[MACE-MPA-0+D3(BJ) (machine-learned potential)] Bi4S3Se3 (space group C2/m): lowest optical phonon frequency at Γ (imaginary shown as negative) = 42.80 cm^-1